Relaxed structures from a DFT study of N on O's site near the interface of Al2O3 on GaN(0001)

They can include metastable forms and reference structures, such as a clean host or a free molecule. Learned potentials proposed many of the starting structures, and made any amorphous part.

A periodic cell (Al52Ga75H4N76O78, charge -1), relaxed in r2SCAN:
285
Lattice="11.4785 0 0 -0.4415 11.47 0 -0.3313 -0.3754 23.6772" pbc="T T T"
N 7.864 5.501 0.04
N 0.794 10.093 0.034
N 8.743 2.46 0.107
N 2.527 4.008 0.088
N 10.956 4.791 0.114
N 6.965 8.558 0.149
N 6.541 0.178 0.23
N 0.339 1.692 0.188
N 4.751 6.268 0.163
N 1.687 7.067 0.248
N 3.908 9.371 0.187
N 10.047 7.836 0.288
N 9.154 10.891 0.282
Ga 5.16 1.488 0.676
Ga 2.16 2.197 0.705
Ga 7.358 3.741 0.673
Ga 2.546 10.631 0.743
Ga 8.302 0.737 0.849
Ga 10.477 3.016 0.763
Ga 4.315 4.474 0.753
Ga 1.223 5.249 0.798
Ga 9.58 6.007 0.799
Ga 6.557 6.754 0.77
Ga 3.486 7.577 0.814
Ga 0.344 8.363 0.83
Ga 5.672 9.833 0.824
Ga 10.966 11.342 0.794
Ga 8.687 9.086 0.884
N 5.188 1.451 2.664
N 2.115 2.209 2.673
N 10.506 2.981 2.715
N 7.399 3.737 2.672
N 4.311 4.498 2.713
N 1.23 5.272 2.739
N 9.616 6.023 2.748
N 6.534 6.795 2.728
N 2.543 10.631 2.706
N 10.957 11.384 2.735
N 8.291 0.701 2.775
N 3.441 7.571 2.751
N 0.358 8.34 2.763
N 8.727 9.099 2.805
N 5.652 9.864 2.759
Ga 3.435 0.944 3.346
Ga 5.644 3.224 3.336
Ga 6.511 0.194 3.37
Ga 0.356 1.707 3.36
Ga 8.731 2.494 3.37
Ga 2.552 3.986 3.361
Ga 10.945 4.758 3.387
Ga 7.844 5.507 3.36
Ga 4.766 6.282 3.359
Ga 1.677 7.053 3.393
Ga 10.063 7.811 3.389
Ga 6.959 8.577 3.405
Ga 3.872 9.366 3.371
Ga 0.799 10.122 3.402
Ga 9.183 10.893 3.398
N 6.522 0.192 5.316
N 3.428 0.946 5.302
N 0.352 1.704 5.315
N 8.745 2.481 5.324
N 5.648 3.234 5.294
N 2.545 3.993 5.316
N 10.947 4.758 5.336
N 7.853 5.527 5.308
N 4.763 6.3 5.309
N 1.669 7.052 5.336
N 10.067 7.817 5.334
N 6.969 8.598 5.344
N 3.87 9.367 5.319
N 0.788 10.117 5.341
N 9.19 10.893 5.341
Ga 4.319 4.51 5.932
Ga -0.082 -0.073 5.997
Ga 8.293 0.693 5.964
Ga 5.19 1.458 5.955
Ga 2.109 2.212 5.979
Ga 10.514 2.975 5.985
Ga 7.412 3.749 5.956
Ga 1.229 5.27 5.991
Ga 9.616 6.034 5.968
Ga 6.535 6.804 5.953
Ga 3.437 7.578 5.955
Ga 0.349 8.332 5.989
Ga 8.75 9.102 5.974
Ga 5.637 9.879 5.963
Ga 2.548 10.639 5.981
N -0.068 -0.079 7.946
N 8.297 0.685 7.912
N 5.179 1.464 7.898
N 2.103 2.214 7.934
N 10.524 2.967 7.941
N 7.421 3.754 7.9
N 4.318 4.524 7.872
N 9.615 6.034 7.91
N 6.547 6.825 7.891
N 3.434 7.587 7.895
N 0.353 8.327 7.931
N 8.768 9.107 7.914
N 5.634 9.893 7.905
N 2.538 10.643 7.924
N 1.223 5.27 7.952
Ga 8.743 2.467 8.547
Ga 5.642 3.25 8.51
Ga 4.774 6.315 8.496
Ga 6.985 8.629 8.516
Ga 3.864 9.375 8.55
Ga 6.516 0.214 8.558
Ga 3.425 0.945 8.594
Ga 0.357 1.686 8.636
Ga 2.575 3.992 8.554
Ga 10.912 4.767 8.589
Ga 7.853 5.544 8.565
Ga 1.68 7.07 8.581
Ga 10.073 7.805 8.592
Ga 0.794 10.093 8.628
Ga 9.2 10.894 8.578
N 5.644 3.273 10.431
N 4.792 6.337 10.415
N 6.992 8.68 10.44
N 6.494 0.26 10.502
N 3.405 0.947 10.546
N 8.747 2.472 10.481
N 2.608 3.99 10.512
N 7.83 5.552 10.52
N 1.71 7.04 10.532
N 10.071 7.781 10.519
N 3.854 9.389 10.489
N 9.222 10.91 10.518
N 0.356 1.667 10.626
N 10.885 4.768 10.559
N 0.805 10.042 10.573
Ga 1.234 5.246 11.021
Ga 10.483 2.956 11.146
Ga 7.404 3.745 11.059
Ga 4.385 4.575 11.074
Ga 6.524 6.884 11.076
Ga 3.481 7.595 11.096
Ga 8.784 9.124 11.084
Ga 5.638 9.929 11.058
Ga 8.288 0.684 11.174
Ga 5.158 1.537 11.169
Ga 2.131 2.235 11.231
Ga 2.531 10.629 11.216
Ga -0.057 -0.173 11.288
Ga 9.557 6.065 11.288
Ga 0.359 8.243 11.349
H 8.311 0.643 12.708
O 1.142 5.023 12.847
O 6.599 7.398 12.838
O 4.835 1.949 12.939
O 7.328 3.393 12.884
O 4.772 4.784 12.919
O 3.892 7.495 12.892
O 9.031 9.027 12.919
O 5.354 9.984 12.876
O 1.836 2.468 13.08
O 10.393 3.026 13.081
O 8.997 6.127 13.127
O -0.255 10.832 13.099
O 2.577 10.896 13.1
N 0.229 7.93 13.185
Al 5.613 3.325 13.744
Al 8.164 7.699 13.67
Al 0.496 3.63 13.809
Al 5.305 8.363 13.806
Al 8.734 2.907 13.886
Al 4.01 6.06 13.935
Al 0.843 6.422 13.911
Al 4.188 10.87 13.921
Al 10.616 9.253 13.976
Al 1.145 11.237 14.309
Al 2.814 2.466 14.578
O 8.65 1.335 14.754
O -0.305 5.239 14.816
O 2.426 6.17 14.793
Al 9.32 5.734 14.897
O 6.956 8.621 14.87
O 5.513 0.46 15.011
O 4.12 3.632 15.01
O 4.243 9.406 14.964
O 0.391 0.882 15.145
O 5.086 6.853 15.061
O 9.539 7.589 15.122
O 6.641 2.972 15.236
O 8.976 4.01 15.199
O 9.469 10.235 15.213
O 3.01 0.821 15.259
O 0.773 9.797 15.301
Al 10.143 0.497 15.359
O 1.337 3.213 15.408
Al 7.011 1.165 15.582
O 7.503 5.914 15.697
Al 7.98 9.63 15.937
Al 6.497 7.315 16.13
Al 7.46 4.206 16.311
Al 4.478 0.844 16.494
Al 2.392 6.468 16.531
O 7.26 11.089 16.546
Al 0.6 1.969 16.643
Al -0.18 5.011 16.606
Al 4.043 9.14 16.649
Al 4.353 3.975 16.741
O 10.314 1.368 16.881
O 2.548 8.206 16.864
Al 0.991 9.187 16.901
O 9.727 5.808 16.988
O 0.753 6.376 17.003
Al 9.606 7.594 17.004
O 7.964 8.287 17.115
O 6.134 1.423 17.204
O 3.816 2.381 17.293
O 5.925 4.507 17.4
O 3.256 5.226 17.446
O 5.307 8.047 17.351
O 10.792 8.863 17.43
O 3.952 10.744 17.448
O -0.097 3.51 17.528
O 8.497 3.797 17.794
Al 9.574 2.447 18.033
Al 7.147 0.358 18.067
O 1.497 1.402 18.13
O 1.568 9.878 18.506
Al 9.062 5.348 18.701
O 8.48 1.182 18.773
Al 3.291 2.327 18.972
O 9.698 7.223 19.025
Al 5.064 7.675 19.064
Al 10.262 9.275 19.106
Al 1.517 -0.009 19.225
Al 5.891 4.636 19.216
O 5.896 10.783 19.237
O 2.118 3.68 19.345
Al 4.077 10.653 19.343
O -0.637 11.001 19.311
Al 0.297 3.451 19.4
Al 2.925 5.32 19.377
O 3.744 8.811 19.437
O 8.677 10.111 19.356
O 10.557 2.175 19.532
O 10.695 4.942 19.494
O 4.65 6.013 19.457
O 1.684 6.644 19.499
O 3.392 0.613 19.606
Al 9.85 0.481 19.676
O 4.798 3.273 19.689
O 7.536 5.206 19.717
Al 1.94 8.448 19.658
Al -0.188 6.66 19.81
O 6.493 8.086 19.94
Al 7.104 9.679 19.855
O 0.115 8.504 20.084
O 1.569 -0.264 21.148
O 0.537 3.606 21.325
O 3.043 5.125 21.312
O 3.976 10.629 21.325
O 9.314 0.62 21.415
O 6.726 2.082 21.352
O 5.808 4.769 21.54
O 2.036 8.665 21.479
O 3.399 2.286 21.564
Al 5.234 2.939 21.56
O 8.958 3.854 21.586
O 10.796 6.324 21.565
O 7.232 9.758 21.629
Al 3.164 0.461 21.677
Al 7.604 5.131 21.652
O 8.022 6.922 21.73
O 10.022 9.263 21.744
O 4.828 7.647 21.752
Al 0.468 9.597 21.76
Al 8.346 2.129 21.893
Al 2.232 3.64 21.88
Al 10.608 4.522 21.898
Al 6.63 8.069 21.886
Al 4.477 5.897 21.973
Al 3.665 9.011 22.008
Al 9.633 7.526 22.138
Al 8.756 10.473 22.14
H -0.01 1.297 22.843
H 6.243 -0.224 22.885
H 1.35 6.718 22.905
N 3.094 0.514 23.654
N 5.26 2.869 23.653

A periodic cell (Al52Ga75H4N76O78, net moment 1 μB), relaxed in r2SCAN:
285
Lattice="11.4785 0 0 -0.4415 11.47 0 -0.3313 -0.3754 23.6772" pbc="T T T"
N 7.864 5.492 0.038
N 0.797 10.082 0.035
N 8.744 2.452 0.109
N 2.528 4 0.078
N 10.956 4.781 0.124
N 6.966 8.549 0.149
N 6.543 0.167 0.229
N 0.339 1.682 0.188
N 4.752 6.259 0.168
N 1.687 7.057 0.25
N 3.908 9.359 0.188
N 10.048 7.827 0.292
N 9.158 10.883 0.284
Ga 5.163 1.478 0.672
Ga 2.162 2.189 0.7
Ga 7.358 3.733 0.673
Ga 2.548 10.621 0.743
Ga 8.303 0.727 0.85
Ga 10.478 3.003 0.768
Ga 4.315 4.462 0.75
Ga 1.228 5.237 0.8
Ga 9.579 5.998 0.804
Ga 6.559 6.745 0.772
Ga 3.485 7.567 0.818
Ga 0.346 8.352 0.832
Ga 5.672 9.823 0.825
Ga 10.97 11.332 0.796
Ga 8.687 9.078 0.886
N 5.19 1.438 2.661
N 2.117 2.198 2.67
N 10.507 2.968 2.719
N 7.401 3.725 2.673
N 4.312 4.485 2.711
N 1.233 5.259 2.741
N 6.536 6.783 2.73
N 2.545 10.618 2.706
N 10.959 11.37 2.737
N 8.293 0.688 2.776
N 9.617 6.011 2.752
N 3.442 7.558 2.754
N 0.359 8.326 2.766
N 8.728 9.086 2.807
N 5.654 9.851 2.76
Ga 3.437 0.932 3.34
Ga 5.645 3.211 3.332
Ga 6.513 0.181 3.366
Ga 0.359 1.693 3.357
Ga 8.732 2.481 3.369
Ga 2.554 3.972 3.358
Ga 10.947 4.745 3.385
Ga 7.845 5.494 3.36
Ga 4.768 6.268 3.356
Ga 1.678 7.039 3.392
Ga 10.064 7.798 3.389
Ga 6.961 8.564 3.405
Ga 3.874 9.353 3.369
Ga 0.801 10.108 3.4
Ga 9.184 10.88 3.397
N 6.524 0.176 5.315
N 3.43 0.931 5.3
N 0.354 1.688 5.314
N 8.746 2.465 5.324
N 5.649 3.219 5.292
N 2.547 3.977 5.316
N 10.949 4.743 5.338
N 7.855 5.511 5.311
N 4.766 6.283 5.309
N 1.671 7.036 5.339
N 10.069 7.802 5.339
N 6.972 8.582 5.346
N 3.873 9.351 5.32
N 0.79 10.1 5.343
N 9.191 10.876 5.344
Ga 5.192 1.442 5.947
Ga 4.321 4.494 5.926
Ga 6.537 6.789 5.95
Ga 3.44 7.561 5.949
Ga -0.081 -0.089 5.989
Ga 8.294 0.676 5.96
Ga 2.111 2.195 5.972
Ga 10.515 2.957 5.977
Ga 7.413 3.732 5.951
Ga 1.232 5.253 5.984
Ga 9.617 6.018 5.965
Ga 0.352 8.315 5.985
Ga 8.752 9.086 5.973
Ga 5.641 9.864 5.959
Ga 2.552 10.623 5.971
N -0.068 -0.099 7.944
N 8.299 0.664 7.913
N 5.182 1.445 7.893
N 2.105 2.195 7.932
N 10.525 2.947 7.938
N 7.421 3.734 7.901
N 4.321 4.506 7.87
N 9.616 6.015 7.915
N 6.55 6.808 7.893
N 3.437 7.568 7.896
N 0.356 8.307 7.938
N 8.773 9.086 7.923
N 5.64 9.876 7.906
N 2.541 10.624 7.919
N 1.225 5.251 7.953
Ga 8.744 2.446 8.539
Ga 5.641 3.228 8.503
Ga 2.578 3.973 8.543
Ga 4.778 6.295 8.488
Ga 6.986 8.611 8.515
Ga 3.87 9.357 8.538
Ga 6.518 0.198 8.554
Ga 3.43 0.926 8.58
Ga 0.356 1.666 8.623
Ga 10.914 4.743 8.577
Ga 7.85 5.522 8.556
Ga 1.688 7.047 8.568
Ga 10.075 7.784 8.581
Ga 0.798 10.08 8.607
Ga 9.201 10.876 8.575
N 5.639 3.248 10.429
N 4.795 6.317 10.412
N 6.998 8.662 10.448
N 6.494 0.246 10.502
N 3.408 0.923 10.535
N 8.746 2.449 10.477
N 2.608 3.971 10.507
N 7.823 5.528 10.52
N 1.712 7.02 10.541
N 10.077 7.752 10.535
N 3.86 9.37 10.479
N 9.225 10.886 10.521
N 0.354 1.639 10.617
N 10.886 4.74 10.553
N 0.808 10.026 10.568
Ga 7.399 3.714 11.047
Ga 1.234 5.215 11.01
Ga 10.481 2.925 11.137
Ga 4.386 4.553 11.065
Ga 6.523 6.866 11.075
Ga 3.497 7.58 11.082
Ga 8.782 9.11 11.089
Ga 5.64 9.918 11.057
Ga 8.287 0.666 11.175
Ga 5.153 1.517 11.168
Ga 2.131 2.208 11.2
Ga 0.358 8.241 11.247
Ga 2.545 10.611 11.202
Ga 9.545 6.016 11.262
Ga -0.502 11.28 11.289
H 8.317 0.615 12.709
O 1.11 4.989 12.843
O 6.606 7.379 12.842
O 4.795 1.934 12.945
O 7.322 3.367 12.873
O 4.786 4.772 12.91
O 3.892 7.5 12.887
O 9.068 8.992 12.925
O 5.347 9.991 12.875
O 1.838 2.417 13.046
O 10.395 2.984 13.079
O 9.075 6.146 13.128
O -0.253 10.777 13.1
O 2.565 10.836 13.089
N 0.216 7.896 13.185
Al 5.612 3.305 13.741
Al 8.165 7.683 13.675
Al 0.511 3.55 13.79
Al 5.309 8.379 13.806
Al 8.729 2.894 13.882
Al 4.049 6.058 13.914
Al 4.177 10.887 13.931
Al 0.863 6.314 13.977
Al 10.559 9.276 14.063
Al 1.146 11.178 14.305
Al 2.858 2.404 14.521
O 8.651 1.328 14.755
O -0.294 5.199 14.838
O 2.459 6.163 14.77
Al 9.337 5.729 14.918
O 6.965 8.626 14.861
O 5.534 0.463 15.014
O 4.128 3.6 14.995
O 4.255 9.415 14.968
O 5.092 6.857 15.06
O 9.591 7.613 15.113
O 0.416 0.798 15.192
O 3.044 0.751 15.219
O 6.647 2.97 15.228
O 8.965 4.012 15.18
O 0.727 9.662 15.229
O 9.442 10.257 15.232
Al 10.144 0.516 15.38
O 1.374 3.143 15.358
Al 7.021 1.171 15.593
O 7.523 5.932 15.668
Al 7.958 9.64 15.952
Al 6.503 7.317 16.129
Al 7.455 4.214 16.292
Al 4.497 0.838 16.5
Al 2.435 6.49 16.511
Al 0.631 1.983 16.644
Al -0.155 5.064 16.639
O 7.254 11.096 16.565
Al 4.343 3.959 16.727
Al 4.073 9.158 16.657
O 2.589 8.217 16.837
O 10.322 1.455 16.852
O 0.752 6.504 16.869
Al 0.979 9.101 16.879
O 9.734 5.821 16.968
Al 9.607 7.607 17.019
O 7.96 8.278 17.1
O 6.143 1.439 17.21
O 3.81 2.365 17.281
O 5.918 4.515 17.374
O 3.229 5.209 17.423
O 5.323 8.05 17.35
O 10.768 8.894 17.425
O 0.013 3.56 17.516
O 3.976 10.751 17.459
O 8.501 3.817 17.776
Al 9.544 2.453 18.041
Al 7.139 0.366 18.084
O 1.51 1.394 18.127
O 1.554 9.852 18.47
Al 9.058 5.359 18.699
O 8.485 1.183 18.772
Al 3.296 2.316 18.972
O 9.694 7.224 19.006
Al 5.069 7.673 19.065
Al 10.269 9.298 19.11
Al 1.531 -0.026 19.207
Al 5.889 4.633 19.202
O 5.903 10.788 19.254
O -0.632 11.017 19.303
Al 0.309 3.467 19.389
O 2.135 3.674 19.359
Al 2.925 5.317 19.377
O 4.646 6.008 19.425
O 3.743 8.808 19.424
O 8.681 10.119 19.354
Al 4.089 10.648 19.361
O 10.558 2.196 19.507
O 10.703 4.959 19.452
O 1.668 6.639 19.452
O 3.395 0.598 19.601
Al 1.939 8.443 19.648
Al 9.86 0.495 19.683
O 4.807 3.265 19.673
O 7.533 5.205 19.707
Al -0.2 6.665 19.82
O 6.497 8.088 19.938
Al 7.112 9.68 19.864
O 0.112 8.501 20.077
O 1.578 -0.286 21.137
O 6.732 2.079 21.343
O 0.534 3.619 21.313
O 3.041 5.135 21.305
O 3.976 10.615 21.326
O 9.324 0.623 21.415
O 5.804 4.766 21.532
O 2.037 8.643 21.47
O 3.402 2.28 21.552
Al 5.239 2.933 21.555
O 8.962 3.852 21.581
O 10.785 6.315 21.56
O 7.241 9.753 21.635
Al 3.164 0.452 21.677
Al 7.602 5.126 21.652
O 8.021 6.915 21.726
O 4.829 7.637 21.744
O 10.026 9.257 21.742
Al 0.474 9.586 21.765
Al 8.348 2.127 21.899
Al 2.234 3.639 21.866
Al 10.606 4.515 21.919
Al 6.631 8.064 21.889
Al 4.477 5.891 21.984
Al 3.662 8.997 22.011
Al 9.628 7.521 22.144
Al 8.764 10.471 22.144
H -0.013 1.287 22.844
H 6.247 -0.237 22.885
H 1.354 6.708 22.907
N 5.263 2.859 23.648
N 3.095 0.505 23.65

A periodic cell (Al52Ga75H4N76O78, charge +1), relaxed in r2SCAN:
285
Lattice="11.4785 0 0 -0.4415 11.47 0 -0.3313 -0.3754 23.6772" pbc="T T T"
N 7.856 5.498 0.042
N 0.794 10.088 0.048
N 8.737 2.458 0.112
N 2.521 4.005 0.066
N 10.947 4.787 0.146
N 6.534 0.172 0.235
N 0.33 1.69 0.198
N 4.746 6.264 0.181
N 6.959 8.557 0.156
N 3.898 9.359 0.199
N 1.678 7.061 0.261
N 10.039 7.834 0.305
N 9.154 10.896 0.289
Ga 5.152 1.483 0.67
Ga 2.154 2.197 0.7
Ga 7.348 3.739 0.678
Ga 10.468 3.008 0.784
Ga 4.305 4.464 0.751
Ga 1.225 5.241 0.808
Ga 9.567 6.007 0.819
Ga 6.553 6.753 0.783
Ga 3.475 7.57 0.832
Ga 0.337 8.358 0.846
Ga 5.663 9.829 0.833
Ga 2.542 10.627 0.755
Ga 10.964 11.339 0.808
Ga 8.294 0.733 0.856
Ga 8.679 9.091 0.894
N 5.177 1.45 2.663
N 2.105 2.212 2.673
N 10.493 2.981 2.732
N 7.388 3.738 2.678
N 4.299 4.496 2.715
N 6.525 6.795 2.742
N 2.535 10.63 2.718
N 10.947 11.382 2.749
N 8.28 0.7 2.782
N 1.221 5.271 2.751
N 9.603 6.024 2.767
N 3.43 7.568 2.767
N 0.346 8.337 2.78
N 8.716 9.1 2.816
N 5.642 9.861 2.769
Ga 3.425 0.947 3.343
Ga 5.633 3.223 3.334
Ga 6.499 0.194 3.368
Ga 0.347 1.707 3.362
Ga 8.716 2.493 3.376
Ga 2.542 3.985 3.365
Ga 10.934 4.76 3.395
Ga 7.832 5.506 3.373
Ga 4.756 6.278 3.364
Ga 1.665 7.051 3.402
Ga 10.05 7.812 3.401
Ga 6.95 8.576 3.415
Ga 3.863 9.364 3.378
Ga 0.789 10.12 3.408
Ga 9.17 10.893 3.405
N 6.507 0.193 5.319
N 3.414 0.951 5.305
N 0.336 1.708 5.321
N 8.727 2.483 5.333
N 5.635 3.238 5.298
N 2.53 3.999 5.327
N 7.84 5.529 5.328
N 4.75 6.301 5.32
N 3.859 9.367 5.331
N 10.931 4.766 5.352
N 1.653 7.056 5.352
N 10.053 7.821 5.355
N 6.958 8.598 5.361
N 0.773 10.118 5.354
N 9.17 10.89 5.356
Ga 5.178 1.462 5.946
Ga 4.307 4.511 5.932
Ga 11.376 -0.069 5.986
Ga 8.275 0.695 5.964
Ga 2.093 2.217 5.971
Ga 10.495 2.979 5.978
Ga 7.395 3.75 5.961
Ga 1.214 5.276 5.993
Ga 9.601 6.04 5.982
Ga 6.519 6.806 5.96
Ga 3.422 7.577 5.955
Ga 0.334 8.334 5.993
Ga 8.735 9.101 5.989
Ga 5.626 9.883 5.962
Ga 2.537 10.643 5.969
N -0.097 -0.073 7.943
N 8.275 0.688 7.92
N 5.167 1.469 7.894
N 2.082 2.224 7.937
N 10.5 2.976 7.94
N 7.401 3.758 7.917
N 4.303 4.526 7.881
N 9.597 6.048 7.944
N 6.526 6.828 7.91
N 3.413 7.587 7.91
N 5.622 9.899 7.913
N 2.524 10.648 7.922
N 1.202 5.287 7.971
N 0.337 8.336 7.957
N 8.753 9.099 7.951
Ga 8.724 2.469 8.545
Ga 5.622 3.247 8.512
Ga 2.557 4.006 8.54
Ga 4.754 6.315 8.497
Ga 6.957 8.629 8.525
Ga 3.855 9.378 8.533
Ga 6.496 0.221 8.561
Ga 3.415 0.955 8.562
Ga 0.328 1.694 8.608
Ga 10.893 4.766 8.585
Ga 7.829 5.546 8.57
Ga 1.665 7.08 8.583
Ga 10.066 7.811 8.611
Ga 0.775 10.119 8.588
Ga 9.172 10.899 8.574
N 5.616 3.264 10.448
N 4.759 6.338 10.426
N 6.465 0.274 10.515
N 3.389 0.957 10.519
N 8.728 2.472 10.487
N 2.579 4.019 10.506
N 7.803 5.556 10.542
N 6.957 8.677 10.464
N 3.84 9.391 10.474
N 9.183 10.903 10.524
N 0.318 1.665 10.601
N 10.865 4.766 10.562
N 1.679 7.075 10.597
N 10.094 7.792 10.612
N 0.783 10.096 10.56
Ga 1.204 5.255 11.025
Ga 2.097 2.241 11.143
Ga 10.461 2.953 11.146
Ga 7.381 3.733 11.058
Ga 4.363 4.572 11.067
Ga 6.487 6.882 11.085
Ga 3.483 7.613 11.107
Ga 8.733 9.129 11.082
Ga 5.608 9.951 11.08
Ga 8.256 0.694 11.187
Ga 5.119 1.538 11.176
Ga 0.38 8.348 11.244
Ga 2.538 10.644 11.155
Ga -0.114 -0.147 11.265
Ga 9.531 6.031 11.285
H 8.299 0.626 12.72
O 7.31 3.329 12.876
O 4.806 4.76 12.913
O 1.037 5.099 12.859
O 6.512 7.36 12.87
O 3.86 7.522 12.916
O 8.926 8.957 12.922
O 5.268 10.051 12.886
O 4.703 1.928 12.986
O 1.842 2.469 12.974
O 2.498 10.797 13.034
O 10.414 2.998 13.094
O -0.387 10.775 13.093
O 9.056 6.141 13.15
N 0.373 8.113 13.599
Al 8.061 7.624 13.7
Al 5.62 3.287 13.76
Al 0.541 3.583 13.787
Al 5.242 8.454 13.821
Al 8.739 2.897 13.895
Al 4.096 6.06 13.893
Al 10.32 9.236 14.031
Al 4.093 10.997 13.98
Al 0.914 6.358 14.094
Al 1.093 11.044 14.176
Al 2.954 2.32 14.38
O 8.71 1.326 14.771
O 2.524 6.049 14.768
O -0.241 5.2 14.903
Al 9.365 5.739 14.935
O 6.895 8.635 14.875
O 0.706 9.202 14.851
O 5.614 0.476 15.023
O 4.158 3.54 14.997
O 4.216 9.482 14.982
O 3.178 0.653 15.1
O 5.032 6.86 15.127
O 9.498 7.641 15.109
O 6.686 2.97 15.228
O 8.959 4.043 15.17
O 9.396 10.255 15.244
O 1.415 2.982 15.275
O 0.538 0.495 15.357
Al 10.208 0.499 15.397
Al 7.08 1.184 15.613
O 7.513 5.96 15.694
Al 7.897 9.65 15.953
Al 6.46 7.325 16.157
Al 7.456 4.23 16.289
Al 4.567 0.846 16.507
Al 2.611 6.48 16.462
O 7.266 11.114 16.591
Al 0.736 1.983 16.651
Al 4.348 3.912 16.727
Al -0.081 5.174 16.696
O 0.832 6.712 16.714
Al 4.111 9.214 16.677
O 10.409 1.601 16.755
O 2.697 8.197 16.772
Al 0.954 8.666 16.858
O 9.782 5.862 16.953
Al 9.513 7.624 17.029
O 7.898 8.309 17.12
O 6.189 1.477 17.229
O 3.818 2.326 17.285
O 10.733 8.879 17.346
O 5.917 4.502 17.371
O 3.211 5.158 17.424
O 5.324 8.08 17.381
O 0.23 3.662 17.498
O 4.026 10.782 17.495
O 8.536 3.844 17.756
Al 9.549 2.457 18.007
Al 7.151 0.378 18.108
O 1.571 1.381 18.137
O 1.514 9.722 18.38
O 8.543 1.172 18.727
Al 9.056 5.366 18.704
Al 3.289 2.28 18.98
O 9.67 7.235 18.986
Al 1.575 -0.101 19.134
Al 5.067 7.683 19.091
Al 10.302 9.324 19.057
Al 5.884 4.628 19.205
O -0.605 11.034 19.222
O 5.943 10.797 19.286
O 10.596 2.223 19.441
Al 0.337 3.503 19.377
O 2.164 3.658 19.411
O 10.717 4.988 19.398
Al 2.93 5.309 19.392
O 4.639 6.009 19.401
O 1.644 6.63 19.401
O 3.738 8.819 19.439
O 8.718 10.12 19.356
Al 4.136 10.646 19.406
O 3.405 0.554 19.605
Al 9.908 0.513 19.675
O 4.811 3.252 19.67
O 7.532 5.202 19.701
Al 1.935 8.432 19.657
Al -0.23 6.678 19.842
O 6.502 8.092 19.948
Al 7.153 9.669 19.867
O 0.094 8.497 20.067
O 1.584 -0.334 21.1
O 6.74 2.079 21.333
O 0.518 3.647 21.305
O 3.037 5.155 21.307
O 3.984 10.604 21.35
O 9.354 0.64 21.401
O 3.396 2.267 21.54
O 5.799 4.769 21.523
O 2.026 8.611 21.477
Al 5.24 2.925 21.553
O 8.964 3.857 21.578
O 10.758 6.311 21.561
O 7.267 9.753 21.636
Al 3.151 0.437 21.675
Al 7.597 5.131 21.659
O 8.016 6.919 21.73
O 4.827 7.635 21.742
Al 2.23 3.64 21.844
O 10.04 9.262 21.763
Al 0.471 9.576 21.784
Al 8.35 2.132 21.905
Al 6.63 8.073 21.9
Al 10.599 4.515 21.955
Al 4.477 5.892 22.003
Al 3.652 8.985 22.025
Al 8.781 10.485 22.148
Al 9.617 7.531 22.162
H 6.239 -0.236 22.891
H -0.031 1.295 22.854
H 1.35 6.715 22.918
N 3.081 0.506 23.649
N 5.256 2.863 23.642
